Calculated properties

Crystal	Space group	Case	Functional	Remark	Result	lab value
TaNbN	P3m1	(11-20) slab, 6.2-Å-thick slab	PET-MAD-S 1.6 (machine-learned potential)	-	surface energy 2.85 J/m^2	-
zinc-blende CdS	F-43m	(110) surface, 6.2 Å film	HSE06@PBE	-	VBM depth below vacuum 6.51 eV	CdS (phase not stated): ionisation energy 6.7 eV (single crystal, (110) face, 1x1 surface)
Hf2Ti2NbN5	R3m	neutral vacancy on the titanium sublattice (site 2 of 2), 40-atom supercell	PBEsol	-	density of states within about 0.4 eV of the Fermi energy 0.344 states/eV per atom	-
HfZr2Se6	P-3m1	neutral vacancy on the hafnium sublattice, 36-atom supercell	PBE+D3(BJ)	doubtful: the moment doesn't fit the electron count, so bands are partly filled on this k-mesh	net spin magnetisation per cell 1.748 μB; highest spin moment of any atom 0.180 μB	-
FeSe	P63/mmc	(11-20) surface, 5.6 Å film	r2SCAN	-	density of states within about 0.4 eV of the Fermi energy 0.871 states/eV per atom; degree of spin polarisation around E_F -28.88 %; highest spin moment of any atom 2.671 μB	-
CdGeSe2	R3m	-	rev-vdW-DF2	-	volume per atom 28.0 Å3/atom	-
TaNbMo2O11	R3m	-	PBE+D3(BJ)	-	volume per atom 15.6 Å3/atom	-
KCl	-	slab model of the (110) surface, approximately 11 Å thick, with Rb on the outermost K sites	revPBE	-	VBM depth below vacuum 5.01 eV	-
Ni	-	slab model of the (111) surface, approximately 14 Å thick, with Ru on the outermost Ni sites	PBEsol	-	density of states within about 0.2 eV of the Fermi energy 1.522 states/eV per atom; degree of spin polarisation around E_F -36.35 %; highest spin moment of any atom 0.608 μB	-
BiSb3SeSTe4	-	2D form	PBEsol	doubtful	hole effective mass m_h* harmonically averaged over directions 0.516 m0	-
BiSbSe3	Pnma	(100) surface, 11.6 Å film	r2SCAN	doubtful: it includes the strain energy of another functional's geometry	surface energy 0.09 J/m^2	-
CoNiCu	P3m1	(11-20) slab, 3.7-Å-thick slab	PBEsol	-	work function 4.54 eV	-
Hf3ZrTi2N6	Pm	-	PBE	-	density of states within about 0.4 eV of the Fermi energy 0.352 states/eV per atom	-
HfZrSe4	P-3m1	neutral vacancy on the zirconium sublattice, 36-atom supercell	PBE+D3(BJ)	doubtful: the moment doesn't fit the electron count, so bands are partly filled on this k-mesh	calculated HOMO-LUMO energy gap ΔE_HL 0.000 eV	-
Li4Pt3Pd3B2	P2_1	neutral lithium on the platinum site (site 1 of 3), relative to the pure elements, supercell of 24 atoms	PET-OMAD-S (machine-learned potential)	-	formation energy 0.39 eV	-
CuInSSe	Pmm2	neutral vacancy on the selenium sublattice, 32-atom supercell	PBEsol	-	average nearest-neighbor outward relaxation at the defect site 0.025 Å; largest displacement of a host atom 0.532 Å	-